Simulation summary

ordered Pd$_2$Ge$_{0.5}$Sn$_{0.5}$ (No. 187) / DFT-PBEsol / formation energy -0.47 eV per atom
B$_2$Al$_2$Sb$_3$As (No. 160) / TPSS (remark: doubtful: it includes the strain energy of another functional's geometry) / formation energy 0.33 eV per atom
GaBNP (No. 187) / PBE+D3 / formation energy -0.11 eV per atom
TaTi2KO6 (P4mm) / MACE-MPA-0 (machine-learned potential) (remark: not the ground state) / formation energy -2.73 eV per atom
CuCo$_2$ (No. 187) / DFT-PBE / formation energy 0.08 eV per atom
MgAg4Sb2 (R-3m) / vdW-DF-C09 (remark: doubtful: it includes the strain energy of another functional's geometry) / formation energy -0.02 eV per atom
Ba$_2$ZrSnO$_6$ (No. 123) / DFT-PBEsol / formation energy -2.85 eV per atom
HfSi$_5$N$_8$ (No. 166) / DFT-PBEsol / formation energy -1.02 eV per atom